formula & case & functional & remark & ΔE relative to wurtzite [meV per formula unit] \\
\hline
Li-Si codoped zincblende AlN with 12.5% and 25% of the cations replaced, respectively & stress-free, one quasi-random Al30Si12Li6N48 cell & HSE06 on r²SCAN+rVV10 geometries & not checked against measurements & 84.6 \\
magnesium-doped ZnS, hexagonal BN-like polymorph with planarity enforced, 4.17% cation-site doping & stress-free, one quasi-random Zn46Mg2S48 cell & r2SCAN & not checked against measurements & 335.1 \\